Computed values

| Crystal | Case | Functional | Remark | Isotropic value of the ⁶⁷Zn hyperfine A tensor [MHz] | Zinc-67 principal hyperfine parameter A of smallest magnitude [MHz] | Principal ⁶⁷Zn HFCC (middle in magnitude) [MHz] | Largest-magnitude principal value of the ⁶⁷Zn hyperfine tensor [MHz] |
|---|---|---|---|---|---|---|---|
| amorphous InGaZnO4 | Zn atom (neighbours O at 1.86, 1.97 and 2.12 Å; H at 1.78 Å; nearest metal In at 3.02 Å; 1.78 Å from the defect) at an O vacancy holding one H (charge 0; as H on metal; the missing O was bonded to 1 In, 1 Ga and 2 Zn; nearest metals Ga at 2.0 Å, Zn at 2.2 Å, In at 2.3 Å, Zn at 2.4 Å and In at 3.5 Å) | HSE06 on r²SCAN geometries | not checked against measurements; a learned potential made the glass; it may ionize in a larger cell; the isotropic part lacks core polarization; this form is never the stable one in HSE06 | 13.9 | 12.5 | 12.9 | 16.4 |